DFT-r2SCAN predicts that interstitial C paired with Zn substituting for Cu in cubic Cu [Fm-3m] (cell with 108 lattice sites, defect–defect distance 3.14 Å, 3 bridging host atoms, C 6-fold coordinated to Cu) (remark: not checked against measurements) has a binding energy (positive if they attract) of 0.004 eV.